DFT results

r²SCAN+D3 predicts that rhombohedral antimony (R-3m) has a bulk modulus B0 of 40 GPa. When Sb (R-3m) is measured, the bulk modulus is 38.3 GPa (298 K, isothermal).